- cubic HfO2(110)/Lu2Ti2O7(110) stack: r2SCAN+rVV10 with HSE06 band edges valence-band edge of HfO2 above that of Lu2Ti2O7 0.54 eV, conduction-band edge of HfO2 above that of Lu2Ti2O7 1.70 eV